Calculations on CsPaO3 (space group Pm-3m) with r2SCAN yield an enthalpy of formation of -3.30 eV atom⁻¹.

With r2SCAN, we obtain for CoAu2Sn6 (space group P21/c, No. 14) a density of states at the Fermi level of 0.47 per eV per atom.

With r2SCAN, we obtain for NiCuZn6 (space group I4/mmm, No. 139) a Bader volume averaged over Ni sites of 12.7 Å^3, a Bader volume averaged over Cu sites of 12.4 Å^3 and a Bader volume averaged over Zn sites of 13.1 Å^3.

With r2SCAN, we obtain for PdAsTe (space group P213, No. 198) a Pd 4d orbital occupancy per atom of 9.1, an occupied Pd 4d band center relative to the Fermi level of -3.83 eV, an As 4s orbital occupancy per atom of 1.8, an occupied As 4s band center relative to the Fermi level of -11.07 eV, an As 4p orbital occupancy per atom of 3.4 and an occupied As 4p band center relative to the Fermi level of -3.68 eV.

Calculations on BaAu6Al (space group R-3m, No. 166) with r2SCAN yield a real part of the dielectric function at 633 nm of -4.8 and a dielectric loss factor ε″ at 633 nm wavelength of 22.

Calculations on Cs2PuO2Br4 (space group P21/c, No. 14) with r²SCAN+rVV10 yield a saturation magnetic polarisation J_s of 0.080 T.

With r2SCAN, we obtain for SrZrV2O8 (space group C2/m, No. 12) an effective mass of electrons along the crystallographic b axis of 0.77 m_e, an electron effective mass along the a axis of 1.2 m_e and an electron effective mass along the c axis of 4.8 m_e.

With r²SCAN+rVV10, we obtain for FrSrSb (space group P4/nmm, No. 129) a zz component of the Sb electric-field-gradient tensor in its principal axis system of 3.99 ×10²¹ V/m², an asymmetry parameter η of the Sb EFG tensor of 0.00, a magnitude of the Sb quadrupole coupling constant of 52.4 MHz and a frequency of the uppermost Sb NQR line of 15.7 MHz.